Compound  Space group  System  Method  Remark  out-of-plane strain normal to (001) [%]
rutile SnO2  -  (001) biaxial strain, ε = +3%  DFT (PBEsol)  -  -1.876
rutile-type RuO2  -  (001) biaxial strain, ε = +1.5%  DFT (PBEsol)  -  -1.147
β-cristobalite SiO2  I-42d, no. 122  (001) biaxial strain, ε = +2%  DFT (PBEsol)  -  -0.628
zinc blende ZnS  F-43m, no. 216  (001) biaxial strain, ε = +1.5%  DFT (PBEsol)  doubtful  -1.868
Pt2Si  I4/mmm, no. 139  (001) biaxial strain, ε = +1.5%  DFT (PBEsol)  -  -1.784
ordered Si0.5Ge0.25Sn0.25  P-4m2, no. 115  (001) biaxial strain, ε = +1%  DFT (PBEsol)  -  -0.826
MgHgS2  P-4m2  -1% biaxial strain in the (001) plane  DFT (PBEsol)  -  1.591
Pb2SnS2Se  I4/mmm, no. 139  (001) biaxial strain, ε = +0.75%  DFT (PBEsol)  -  -0.148
matlockite-type CaFCl  -  (001) biaxial strain, ε = -3%  DFT (PBEsol)  -  4.929
D022 NbGa3  -  (001) biaxial strain, ε = -1.5%  DFT (PBEsol)  -  0.630
Hf2Pd  I4/mmm  +1% biaxial strain in the (001) plane  DFT (PBEsol)  -  -1.294
ordered Sc0.5In0.5N  P-4m2, no. 115  (001) biaxial strain, ε = -1%  DFT (PBEsol)  -  1.448
cubic Na3SbSe4  -  (001) biaxial strain, ε = +1%  DFT (r2SCAN)  doubtful  -1.024
NiSi3P4  I-42m  -4.5% biaxial strain in the (001) plane  DFT (PBEsol)  -  4.406
B2NAs  P-4m2  -1% biaxial strain in the (001) plane  DFT (r2SCAN)  -  0.413
tetragonal LiInO2  -  (001) biaxial strain, ε = +1%  DFT (PBEsol)  -  -1.484
chalcopyrite NaPN2  I-42d, no. 122  (001) biaxial strain, ε = +3%  DFT (PBEsol)  -  -3.433
ordered CdS0.5Se0.5  P-4m2, no. 115  (001) biaxial strain, ε = -2.4%  DFT (PBEsol)  -  3.429
AlB2N3  I-4m2, no. 119  (001) biaxial strain, ε = +0.8%  DFT (PBEsol)  -  -0.461
ordered ZnSe0.5Te0.5  P-4m2, no. 115  (001) biaxial strain, ε = -3.6%  DFT (PBEsol)  -  4.157
PbTiO3  P4mm  +2% biaxial strain in the (001) plane  DFT (PBEsol)  -  -3.999
B3N2As  I-4m2  -0.8% biaxial strain in the (001) plane  DFT (PBEsol)  -  0.396
CuAu-ordered In0.5Ga0.5P  P-4m2, no. 115  (001) biaxial strain, ε = +1%  DFT (PBEsol)  -  -1.009
ordered Sc0.75Al0.25N  I4/mmm, no. 139  (001) biaxial strain, ε = +1%  DFT (PBEsol)  -  -0.569
cooperite (PtS)  -  (001) biaxial strain, ε = -1%  DFT (PBEsol)  -  0.868
GaBP2  P-4m2, no. 115  (001) biaxial strain, ε = -1%  DFT (PBEsol)  -  0.646